Task: estimate the r2SCAN+rVV10 result for MgNiAl6V6O24(AsO4)2 (R3).
Answer: magnetic moment 0.00 μB/atom

Q: What does DFT (r2SCAN) give for the (111) facet of Sc$_2$Fe$_2$RuAl (Cmcm)?
A: The work function is 3.31 eV.